When manganese diselenide (No. 166) is calculated with r2SCAN+rVV10, the nearest-neighbour bond length d(Mn–Se) is 2.48 Å. We ran r2SCAN+rVV10 on C<sub>18</sub>H<sub>10</sub>F<sub>2</sub>N<sub>2</sub>O (No. 2) and found that its nearest-neighbour bond length d(C–H) is 1.08 Å, its nearest-neighbour bond length d(C–N) is 1.30 Å, its nearest-neighbour bond length d(C–F) is 1.34 Å, its nearest-neighbour bond length d(C–O) is 1.36 Å and its nearest-neighbour C–C distance is 1.38 Å. When Sr<sub>2</sub>Au<sub>4</sub>Zn<sub>3</sub>Si (No. 115) is calculated with r2SCAN meta-GGA, the nearest-neighbour bond length d(Au–Si) is 2.57 Å, the nearest-neighbour bond length d(Au–Zn) is 2.57 Å and the nearest-neighbour bond length d(Sr–Zn) is 3.39 Å. When Mg<sub>5</sub>GaAl<sub>2</sub> (No. 63) is calculated with r2SCAN meta-GGA, the nearest-neighbour bond length d(Mg–Ga) is 2.79 Å, the nearest-neighbour bond length d(Ga–Al) is 2.80 Å and the nearest-neighbour bond length d(Mg–Al) is 2.98 Å. When In3UBr6 (P2_1/c) is calculated with r2SCAN+U, the nearest-neighbour bond length d(U–Br) is 2.92 Å and the nearest-neighbour bond length d(In–Br) is 3.17 Å. When Rh<sub>4</sub>Pt<sub>5</sub>Cu (No. 123) is calculated with r2SCAN meta-GGA, the nearest-neighbour bond length d(Pt–Cu) is 2.65 Å, the nearest-neighbour bond length d(Rh–Pt) is 2.73 Å and the nearest-neighbour Pt–Pt distance is 2.74 Å. We ran r2SCAN meta-GGA on La<sub>2</sub>MnPt<sub>4</sub>Ga<sub>3</sub> (No. 115) and found that its nearest-neighbour bond length d(Pt–Ga) is 2.53 Å, its nearest-neighbour bond length d(Mn–Pt) is 2.60 Å and its nearest-neighbour bond length d(La–Pt) is 3.22 Å. We ran r2SCAN meta-GGA on V3CrFe2 (P4/mmm) and found that its nearest-neighbour bond length d(V–Fe) is 2.54 Å and its nearest-neighbour bond length d(V–Cr) is 2.56 Å. We ran r2SCAN+rVV10 on MgN<sub>2</sub>I<sub>2</sub> (No. 12) and found that its nearest-neighbour N–N distance is 1.09 Å and its nearest-neighbour bond length d(Mg–I) is 2.92 Å. We ran r2SCAN+rVV10 on Cs<sub>2</sub>CaZn<sub>2</sub>S<sub>4</sub> (No. 12) and found that its nearest-neighbour bond length d(Zn–S) is 2.27 Å, its nearest-neighbour bond length d(Ca–S) is 2.80 Å and its nearest-neighbour bond length d(Cs–S) is 3.48 Å. When CaYCu (I4mm) is calculated with r2SCAN meta-GGA, the nearest-neighbour bond length d(Y–Cu) is 2.90 Å and the nearest-neighbour bond length d(Ca–Cu) is 3.15 Å. We ran r2SCAN meta-GGA on Pr4MgCo (F-43m) and found that its nearest-neighbour bond length d(Pr–Co) is 2.88 Å, its nearest-neighbour Mg–Mg distance is 3.11 Å and its nearest-neighbour bond length d(Pr–Mg) is 3.44 Å. When ScMgZrIn (No. 47) is calculated with r2SCAN meta-GGA, the nearest-neighbour bond length d(Sc–Mg) is 3.14 Å and the nearest-neighbour bond length d(Zr–In) is 3.14 Å. We ran r2SCAN meta-GGA on Ti<sub>2</sub>Pd<sub>3</sub>Au<sub>4</sub> (No. 12) and found that its nearest-neighbour bond length d(Ti–Pd) is 2.67 Å, its nearest-neighbour bond length d(Pd–Au) is 2.76 Å and its nearest-neighbour Au–Au distance is 2.77 Å. When Co<sub>2</sub>FeGe (No. 123) is calculated with r2SCAN meta-GGA, the nearest-neighbour bond length d(Co–Fe) is 2.47 Å and the nearest-neighbour bond length d(Co–Ge) is 2.50 Å. When Cs<sub>2</sub>TeI<sub>4</sub>Br<sub>2</sub> (No. 139) is calculated with r2SCAN+rVV10, the nearest-neighbour bond length d(Te–Br) is 2.72 Å, the nearest-neighbour bond length d(Te–I) is 2.94 Å and the nearest-neighbour bond length d(Cs–I) is 4.03 Å.